First-principles data

the Ge(111)/BaCu₂Se₂(101) interface, fit 2 was studied in r2SCAN+rVV10 with HSE06 band edges, where its valence band lineup (film measured from the substrate) equals 0.649 eV and its conduction band lineup (film measured from the substrate) equals -0.370 eV.

a Sb contact on AlP(110) was studied in r2SCAN with HSE06 band edges (remark: this method failed a lab check: a barrier's change between two contacts on one III–V crystal; this method failed a lab check: a barrier's change between two nitrides or other such compounds on Si or Ge), where its Φ_Bn equals 0.699 eV and its Φ_Bp equals 1.56 eV.

P63/mmc La(0001) on P63/mmc AgAlO2(11-20) was studied in r2SCAN+rVV10 (remark: this method failed a lab check: work of separation), where its W_sep equals 3.08 J/m2.

Within r2SCAN+rVV10, TaNi₂(001)/hexagonal Co(0001) is found to have a W_sep of 4.17 J/m2, a shortest interatomic distance across the interface of 2.30 angstrom and a contact potential difference Φ(film) − Φ(substrate) of 0.122 eV.

Within r2SCAN+rVV10, HgCdTe₂(100) [zincblende (110)]/Ge(110), fit 2 is found to have a W_sep of 1.02 J/m2, a shortest interatomic distance across the interface of 2.47 angstrom and an interface dipole of -0.111 eV.

Within r2SCAN+rVV10 with HSE06 band edges, P63/mmc PtSb(10-10) on P4/nmm LaCuOS(001) (remark: this method failed a lab check: a barrier's change between two metals on one substrate) is found to have a Φ_Bn of 2.24 eV and a Φ_Bp of 0.613 eV.

Fm-3m NaBr(100) on Fm-3m BaF2(110) was studied in r2SCAN+rVV10 with HSE06 band edges, where its valence band lineup (film measured from the substrate) equals 3.40 eV and its conduction band lineup (film measured from the substrate) equals -0.0977 eV.

Within r2SCAN+rVV10, Sm₂O₂S(01-11)/RbLaO₂(10-14), fit 2 is found to have a W_sep of 0.965 J/m2, a shortest interatomic distance across the interface of 2.39 angstrom and an interface dipole of 1.86 eV.

CuTe(001)/FeS₂(100) was studied in r2SCAN+rVV10, where its shortest interatomic distance across the interface equals 3.32 angstrom and its interface dipole equals -0.296 eV.

Within r²SCAN, Sn₃Nb₁₂Sb in No. 47 is found to have a formation energy of -0.3 eV per atom.

Within r2SCAN+rVV10, ZrSi₂(001)/Gd₃BiO₃(20-1) is found to have a shortest interatomic distance across the interface of 2.76 angstrom and an interface dipole of 0.267 eV.

Ni₅Ge₃(100)/BaS(100) was studied in r2SCAN+rVV10, where its shortest interatomic distance across the interface equals 2.20 angstrom and its interface dipole equals 1.81 eV.

Within r2SCAN+rVV10 with HSE06 band edges, the SiO₂(001) (I-42d)/TmN(100) interface (remark: 4f levels left out) is found to have a valence band lineup (film measured from the substrate) of -3.45 eV and a conduction band lineup (film measured from the substrate) of 3.45 eV.

NbBO₄(110)/rhombohedral Al₂O₃(01-12) was studied in r2SCAN+rVV10, where its W_sep equals 0.768 J/m2, its shortest interatomic distance across the interface equals 1.82 angstrom and its interface dipole equals 1.25 eV.

V3Zr on amorphous ZrO2 was studied in r²SCAN (remark: a learned potential made the glass), where its vacuum WF of the gate electrode with the dielectric removed equals 3.59 eV and its unrelaxed W_sep equals 4.20 J/m2.

TaBaO₃ in No. 221 was studied in r²SCAN, where its crystal density equals 8.88 g/cm^3, its formation energy with respect to competing phases equals 40 meV/atom, its E_coh equals 6.85 eV per atom and its total DOS at the Fermi energy equals 0.23 per eV per atom.